Simulation summary

With DD-RSH-CAM, we obtain for tetragonal LiCdPS4 [#82] a computed bandgap energy of 4.83 eV.